Computed values

Within HSE06 + Boltzmann transport with a constant mean free path, V3GeC in #63 (r2SCAN structure, axes a < c < b) (remark: not checked against measurements) is found to have a [ρ(B) − ρ(0)]/ρ(0) (orbital, B ⊥ J, mean of three axes, Bλ = 100 T nm) of 2.4 %, a [ρ(B) − ρ(0)]/ρ(0) (orbital, B ⊥ J, mean of three axes, Bλ = 1000 T nm) of 50 %, an orbital LMR at B × MFP = 100 T nm (mean of three axes) of 0.83 % and an orbital LMR at B × MFP = 1000 T nm (mean of three axes) of 17 %.
the reaction SiBr2* → SiBr* + Br* on Si-terminated hexagonal MoSi2(10-11) was studied in r2SCAN+rVV10//rev-vdW-DF2 (remark: the same calculation in rev-vdW-DF2 missed its lab check), where its activation barrier relative to the adsorbed reactant equals 0.21 eV and its transition-state energy relative to the gas-phase reactant equals -2.58 eV.
Within optB88-vdW//rev-vdW-DF2, the surface reaction MoI4* + H* → MoI3* + HI* on the Si-terminated Mo3Si(110) surface (remark: this method puts whole depositions too far uphill) is found to have a ΔE_rxn (species adsorbed separately) of 0.14 eV.
Within RPBE//r2SCAN+rVV10, the etch step *Sr + *OH + HI(g) → *Sr-I + H2O(g) (HI turning OH into H2O, with its I going to Sr) on hydroxylated tetragonal SrTiO3(001), SrO-ended, with 3.3 OH that bridge two Sr and 3.3 lattice OH per nm² (1.21 nm² cell) (remark: not checked against measurements; the surface is metastable, as it has a lower form) is found to have a ΔE_rxn (separated reactants → separated products) of -1.16 eV.
Within ωB97M-V with measured sublimation enthalpies and rev-vdW-DF2's formation energy of the solid, the reaction Co(CO)3(NO)(g) + 3/2 Al(CH3)2Cl(g) → CoAl(s) + 1/2 AlCl3(g) + HCN(g) + 4 CO(g) + 2 H2(g) + CH4(g) (remark: this method missed its lab check) is found to have a heat of reaction at 298 K (ΔH) of -1.08 eV.
an interstitial La atom in organosilicate glass (SiCOH) with one methyl per three Si atoms (charge +1, mean over cells' lowest sites) was studied in DFT-r2SCAN (remark: the glass is a bond-switching model), where its Bader partial charge of lanthanum equals 2.18 e and its N↑ − N↓ equals 0 Bohr magnetons.
The reaction HfCp(NMe2)3 → C11H22HfN3* + H* (by C-H scission; HfCp(NMe2)3 = (cyclopentadienyl)tris(dimethylamido)hafnium) at a full inhibitor layer of benzaldehyde (bound by benzaldehyde → C7H5O* + ½ H2; 2.0 per nm²) on bare (110) face of tungsten (1.48 nm² cell) was studied in r2SCAN+rVV10 (remark: not checked against measurements; an unconfirmed saddle), where its ETS − E(separated reactants) equals -0.07 eV, its Ea from the adsorbed state equals 0.92 eV and its change in transition-state energy due to the inhibitor (inhibited − uninhibited, most favorable site on each) equals 3.14 eV.
Within transition-state theory on r2SCAN+rVV10, the reaction O-H* + MoOCl4 → O-MoOCl3* + HCl on amorphous Al2O3 with 7.2 OH per 100 Å² of surface (1.11 nm² cell, gas at 10 Pa) (remark: not checked against measurements; one patch of a glass that a learned potential made; other bonds change too; the slab has a lower form) is found to have an Arrhenius activation energy for desorption of the gaseous product at 250 °C of 0.44 eV, a log10 of the pre-exponential factor for product desorption in s⁻¹ at 250 °C of 14.5 and a log10 of the desorption rate constant of the gaseous product in s⁻¹ at 250 °C of 10.2.
A surface Si atom (bonded to 4 N; 2.8 Å below the surface's top heavy atom; one of 9 alike) of β-Si3N4(0001) with 6.0 OH and 6.0 NH per nm² was studied in r2SCAN+rVV10 (remark: the surface is metastable, as it has a lower form), where its shortest Si–N bond length equals 1.72 Å and its length of the longest silicon–nitrogen bond equals 1.74 Å.
Within transition-state theory on rev-vdW-DF2//r2SCAN+rVV10, the reaction AsH3(g) → AsH2* + H* (dissociative adsorption) at the two atoms of one dimer (bare Ge and bare Ge) on clean Si(001)-2×1, with its top three layers of Ge (2.36 nm² cell) (remark: r2SCAN+rVV10 missed its lab check on barriers) is found to have a log10 of the surface reaction rate constant in s⁻¹, starting from the adsorbed state, at 800 °C of 9.0 and a log10 of the surface reaction rate constant in s⁻¹, starting from the adsorbed state, at 1000 °C of 9.5.
Within ωB97M-V/SMD//B3LYP-D4 with no outer waters, the aqueous conversion of [In(C3H4N2)(OH)(H2O)4]²⁺ (octahedral, singlet, ligand bound by 1 ring N, protonated at ring N) to [In(C3H4N2)(OH)(H2O)5]²⁺ (pentagonal bipyramidal, singlet, ligand bound by 1 ring N, protonated at ring N) (balanced by liquid water; ligand, in any protonation state: imidazole) (remark: not checked against measurements) is found to have a standard Gibbs energy difference (products − reactants) at 25 °C of 14.3 kJ mol⁻¹.
Within DFT-HSE06, a Si atom (bonded to 4 O at 1.58 to 1.66 Å; 0.3 Å into the amorphous Al2O3 from the interface) in a stack of amorphous Al2O3 on amorphous SiO2 (remark: one small model of the interface) is found to have a ground-state intrinsic atomic orbital (IAO) charge on the silicon atom of 1.82 e.
A N_O-N_O pair in monoclinic hafnium oxide (charge +2, spin 1, on the O site with 3 Hf at a mean 2.08 Å and the O site with 3 Hf at a mean 2.08 Å, about C1 symmetry, nucleus: Hf with 6 O at 2.06 to 2.22 Å and 1 N at 2.26 Å, 2.26 Å from the atom with the most spin) was studied in DFT-HSE06 (remark: the isotropic part lacks core polarization), where its A_iso(¹⁷⁷Hf) equals 31.1 MHz and its ¹⁷⁷Hf dipolar HFC A_dip (A∥ = A_iso + 2A_dip) equals 3.63 MHz.
wz-AlN:B,Lu with 8.33% B and 8.33% Lu as percentages of all cation sites (stress-free, one quasi-random Al40B4Lu4N48 cell, single domain) was studied in DFT (LDA) (remark: not checked against measurements), where its piezoelectric modulus e33 equals 1.74 C/m2, its piezoelectric modulus e31 equals -0.59 C/m2, its piezoelectric modulus e15 equals -0.36 C/m2 and its effective piezoelectric stress coefficient e31,f of a clamped film equals -1.27 C/m2.
Within DFT-PBEsol, an Pt monomer on Pt(110) is found to have a distance to the closest Pt atom at the energetically most favorable site of 2.62 Å, a height above the topmost atom of the clean surface at the most stable adsorption site of 1.23 Å, a Bader charge at the most stable site of -0.08 e and a Hirshfeld spin moment (absolute value) of the adsorbed atom at its global-minimum adsorption site of 0.00 Bohr magnetons.
thermal ALD of WSi2 on Si-terminated tetragonal WSi2(112) from W(C6H6)2, then Si3H8 (doses: 10 Pa for 2 s then 100 Pa for 10 s, with 5 s purges) was studied in a mean-field microkinetic model on optB88-vdW//rev-vdW-DF2 (worse than guessing on published processes) (remark: this model missed its lab check; the model has no sink for the precursor's carbon, so any that stays limits growth; saturation is unsure, as dense layers rebuild the surface; no growth of WSi2, with solid C favoured; that may be false, as this functional puts deposition too far uphill), where its net Si loading per cycle at T = 400 °C equals 0.00 atoms/nm² and its net W loading per cycle at T = 400 °C equals 0.00 atoms/nm².